Simulation summary

We ran DFT-r2SCAN on HfTiNb2C4 (P2/m) and found that its E_f is -0.8 eV per atom.
When tetragonal Fr2NiI5 (No. 107) is calculated with r2SCAN+U+rVV10, the magnetization is 0.032 T.